First-principles data

At the RPBE//r²SCAN+rVV10 level, the reaction H2S(g) → SH* + H* (dissociative adsorption) at facing atoms of two dimer rows (bare Si and bare Si) on unpassivated, adsorbate-free Si(001) surface, 2×1 (A = 2.36 nm² per surface cell) (remark: not checked against measurements) shows an adsorption energy before reaction (negative if bound) of -0.50 eV.

According to HSE06-D3(BJ)//r²SCAN+rVV10 with a ωB97M-V cluster correction, the etch step (*O)SiF3 + HBr(g) → *OH + SiBrF3(g) (HBr breaking the last Si-O back bond; once the site has reacted with 2 HF) on low-cristobalite SiO<sub>2</sub>(101) carrying 4.9 single silanol (≡Si–OH) sites per nm² (simulation cell of 1.63 nm²) (remark: not checked against measurements; a proton is already shared or passed in the adsorbed state) has an adsorption energy before reaction (negative if bound) of -0.26 eV.

According to HSE06-D3(BJ)//r²SCAN+rVV10, the reaction O-H* + Si2H6 → O-SiH3* + SiH4 (first ligand exchange) on hydroxylated monoclinic HfO<sub>2</sub>(-111) surface bearing 2.3 terminal OH and 2.3 bridging OH per nm² (in-plane supercell area of 1.31 nm²) (remark: not checked against measurements) has an adsorption energy before reaction (negative if bound) of -0.87 eV, a reaction energy (from the separated reactants to the separated products) of -1.21 eV, a reaction energy (from the separated reactants to the separated products, at the best site found) of -1.42 eV, a reaction energy (from the separated reactants to the adsorbed products, before desorption) of -1.73 eV and a desorption energy of the gaseous product of 0.52 eV.

According to ωB97M-V//r²SCAN+rVV10, the reaction Ge-H* + MgCp2 → Ge-C5H5* + MgH(C5H5) (ligand's swap with surface hydrogen) on Ge(100)-(2×1), with one H on each dimer atom (1.28 nm² cell) (remark: not checked against measurements) has an adsorption energy before reaction (negative if bound) of -0.62 eV, a reaction energy (from the separated reactants to the separated products) of 1.21 eV, a reaction energy (from the separated reactants to the separated products, at the best site found) of 1.11 eV, a reaction energy (from the separated reactants to the adsorbed products, before desorption) of 0.68 eV and a desorption energy of the gaseous product of 0.52 eV.